Computed values

DD-r2SCANH run on rhombohedral Al1 In1 N4 Sc2 in R3m, no. 160, +1.5% (0001) biaxial strain finished: computed lowest direct band-gap energy E_dir = 2.900 eV
HLE16 run on tialite (Al₂TiO₅) finished: computed lowest direct band-gap energy E_dir = 3.073 eV
HSE06 run on trigonal Al1 In5 P6 in P3m1, no. 156 finished: computed lowest direct band-gap energy E_dir = 1.723 eV
PBE0 run on monoclinic Br1 Cs1 H1 I1 in Pm, no. 6 finished: computed lowest direct band-gap energy E_dir = 5.602 eV
DD-r2SCANH run on tetragonal Hg1 Mg1 Se2 in I-42d, no. 122, +2% [001] uniaxial strain, lateral dimensions fixed finished: computed lowest direct band-gap energy E_dir = 1.944 eV
HSE06 run on tetragonal Al1 N2 Sc1 in P4/mmm, no. 123, at 6 gigapascals finished: computed lowest direct band-gap energy E_dir = 1.756 eV
QSGW run on rhombohedral Ge1 Mg1 O6 Y2 in R-3, no. 148 finished: computed lowest direct band-gap energy E_dir = 8.284 eV
PBE0 run on tetragonal Al5 As3 P2 in I-4m2, no. 119, +1% (110) biaxial strain finished: computed lowest direct band-gap energy E_dir = 2.888 eV
r2SCAN+D3(BJ) run on Zr3S3SeTe2 in Cm, -1.5% biaxial strain in the (001) plane finished: computed lowest direct band-gap energy E_dir = 0.517 eV
rev-vdW-DF2 run on monoclinic Ca1 O6 V2 in C2/m, no. 12, -1% uniaxial strain parallel to [001] finished: computed lowest direct band-gap energy E_dir = 2.652 eV
PBEsol run on tetragonal Ga6 N8 Si1 Zn1 in P-42m, no. 111 finished: computed lowest direct band-gap energy E_dir = 1.666 eV
DD-r2SCANH run on monoclinic Ca1 Pb2 Sn1 Te4 in P2/m, no. 10, +2.4% [001] uniaxial strain, lateral dimensions fixed finished: computed lowest direct band-gap energy E_dir = 0.970 eV
DD-RSH-CAM run on cubic K3 S4 Ta1 in I-43m, no. 217 finished: computed lowest direct band-gap energy E_dir = 4.643 eV
HSE06 run on MgZn5Se4Te2 in P31m finished: computed lowest direct band-gap energy E_dir = 2.304 eV
HISS+SOC run on Al5P2AsSb2 in R3m finished: computed lowest direct band-gap energy E_dir = 1.339 eV, hole effective mass mh* harmonically averaged over directions = 0.267 m_e
HSE06 run on cubic Mg1 Se1 in F-43m, no. 216, constrained to the MgPo lattice finished: computed lowest direct band-gap energy E_dir = 2.225 eV; vs measured: unstrained Mg1 Se1 (zinc blende, F-43m): band gap 4.05 eV (300 K)